r2SCAN+rVV10 with HSE06 band edges predicts that interstitial H in Cd3BeTe4 (P-43m) (in the growth that favours it most) has a ΔEf(q = +1) with the Fermi energy at the VBM of 1.08 eV and a ΔEf(q = -1) with the Fermi energy at the VBM of 2.82 eV.